Q: What does PBE0-D3(BJ)/SMD//B3LYP-D4 give for water attack on cluster-modeled SiO$_{2}$ (SiF$_{3}$-OSi(OH)$_{3}$) with Si-O bond rupture in aqueous solution (no extra explicit waters, [etchant] = 1 mol/L, by an associative mechanism) (remark: this method missed its lab check)?
A: The Gibbs free energy barrier at 25 °C (largest rise from the reactants or any preceding minimum) is 112.3 kJ mol⁻¹ and the log10 k (Eyring, per bond, k in s⁻¹, 25 °C, pure water) is -6.9.

Q: What does LC-ωPBE-D3(BJ)/SMD//B3LYP-D4 give for the aqueous cleavage of the Ga-O bond of Ga(OH)2(H2O)-OIn(OH)2(H2O) (a cluster model of an oxide of In, Ga, Zn or Sn, such as IGZO or ITO) by HF with H3O⁺ (microsolvated by 3 additional H2O, c(preassociated etchant) = 1 mol/L, entering ligand first adds to the metal center) (remark: this method missed its lab check; the metal has fewer neighbors than in many solids, so may react far more easily than its film; the metal may hold too few waters; ωB97M-V's barriers on metals are below measured ones; forms with a further bridge, which can be much lower, were left out)?
A: The Gibbs free energy barrier at 25 °C (largest rise from the reactants or any preceding minimum) is 32.5 kJ mol⁻¹ and the log10 of the Eyring rate constant per bond (s⁻¹) at 25 °C and 1 M preassociated etchant is 7.1.

Task: estimate the ωB97M-V/C-PCM//B3LYP-D4 result for the aqueous cleavage of the Si-O bond of Si-OH at a bridgehead of the cage Si(OSiH2O)3SiH (a cluster model of SiO2) by water (helped by H3PO4) (with 3 extra explicit water molecules and 1 M etchant, via an associative route other than the lowest route identified) (remark: this method missed its lab check).
Answer: Gibbs free energy barrier at 25 °C (largest rise from the reactants or any preceding minimum) 92.6 kJ mol⁻¹

Task: estimate the r²SCAN-D4/SMD//B3LYP-D4 result for the aqueous cleavage of the Si-C bond of Si(OH)-CH2 at a corner of the cage Si4(CH2)6, whose other corners bear H (a cluster model of SiC) by acid hydrolysis with H3O⁺ (3 further explicit waters, etchant at 1 mol/L, an alternative to the lowest path found, direct path with no adduct) (remark: this method missed its lab check; probably too high, as the hydronium must stay beside the bond).
Answer: Gibbs free energy barrier at 25 °C (largest rise from the reactants or any preceding minimum) 156.1 kJ mol⁻¹